First-principles data

The (101) surface plane of tetragonal zirconium titanium germanide (Zr2TiGe2) (space group P4/mbm) (11.6 Å slab) was studied in OFR2, where its work function equals 3.68 eV.